rock salt AlN with Be on 8.33% of the cation sites and O on 8.33% of the anion sites, stress-free, one quasi-random Al44Be4N44O4 cell
functional: HSE06 on r2SCAN+rVV10 geometries
remark: the same calculation in r2SCAN+rVV10 missed its lab check
energy difference from the wurtzite phase, E − E_wurtzite: 300.1 meV per formula unit

layered hexagonal polymorph of Al₀.₆₇Sc₀.₃₃N (kept unbuckled) containing 2.08% calcium in its cation sublattice and 2.08% oxygen in its anion sublattice, relaxed lattice parameters and positions (zero stress), one Al₃₁Sc₁₆CaN₄₇O SQS, no configurational averaging
functional: DFT-r2SCAN
remark: not checked against measurements
energy difference from the wurtzite phase, E − E_wurtzite: 88.4 meV per formula unit

B1-phase ZnO with Mg occupying 16.7% of cation sites, relaxed lattice parameters and positions (zero stress), one Zn₄₀Mg₈O₄₈ SQS, no configurational averaging
functional: DFT (LDA)
remark: the same calculation in r2SCAN+rVV10 missed its lab check
energy difference from the wurtzite phase, E − E_wurtzite: 134.5 meV per formula unit

layered hexagonal (held flat) AlN with Sc on 33.3% of the cation sites, with the dopants filling adjacent basal planes in turn, stress-free, Al32Sc16N48 cell
functional: r2SCAN+rVV10
remark: not checked against measurements
energy difference from the wurtzite phase, E − E_wurtzite: 68.2 meV per formula unit

B3-type GaN with Lu at 25% cation-site occupancy, relaxed lattice parameters and positions (zero stress), one Ga₃₆Lu₁₂N₄₈ SQS, no configurational averaging
functional: DFT (LDA)
remark: not checked against measurements
energy difference from the wurtzite phase, E − E_wurtzite: 57.4 meV per formula unit

rock salt GaN with Ca on 25% of the cation sites and Ta on 12.5% of the cation sites, stress-free, one quasi-random Ga30Ca12Ta6N48 cell
functional: r2SCAN+rVV10
remark: this method missed its lab check
energy difference from the wurtzite phase, E − E_wurtzite: 261.8 meV per formula unit

B3-type GaN with Sc at 16.7% cation-site occupancy, relaxed lattice parameters and positions (zero stress), one Ga₄₀Sc₈N₄₈ SQS, no configurational averaging
functional: DFT-r2SCAN
remark: not checked against measurements
energy difference from the wurtzite phase, E − E_wurtzite: 45.1 meV per formula unit

rock salt Ga0.75Sc0.25N with O on 6.25% of the anion sites and compensating vacancies on 2.08% of the cation sites, stress-free, one quasi-random Ga35Sc12N45O3 cell
functional: DFT-PBEsol
remark: the same calculation in r2SCAN+rVV10 missed its lab check
energy difference from the wurtzite phase, E − E_wurtzite: 402.3 meV per formula unit

B1-phase ZnO with Mg occupying 25% of cation sites, relaxed lattice parameters and positions (zero stress), one Zn₃₆Mg₁₂O₄₈ SQS, no configurational averaging
functional: HSE06 on r2SCAN+rVV10 geometries
remark: the same calculation in r2SCAN+rVV10 missed its lab check
energy difference from the wurtzite phase, E − E_wurtzite: 153.1 meV per formula unit

B1-phase Ga₀.₇₅Sc₀.₂₅N with Lu occupying 12.5% of cation sites, relaxed lattice parameters and positions (zero stress), one Ga₃₀Sc₁₂Lu₆N₄₈ SQS, no configurational averaging
functional: DFT-r2SCAN
remark: the same calculation in r2SCAN+rVV10 missed its lab check
energy difference from the wurtzite phase, E − E_wurtzite: 388.3 meV per formula unit

ZB AlN containing 8.33% zinc and 8.33% titanium (cation basis), relaxed lattice parameters and positions (zero stress), one Al₄₀Zn₄Ti₄N₄₈ SQS, no configurational averaging
functional: DFT-r2SCAN
remark: not checked against measurements
energy difference from the wurtzite phase, E − E_wurtzite: 28.4 meV per formula unit

zinc blende GaN with In on 41.7% of the cation sites, stress-free, one quasi-random Ga28In20N48 cell
functional: DFT (LDA)
remark: not checked against measurements
energy difference from the wurtzite phase, E − E_wurtzite: 3.9 meV per formula unit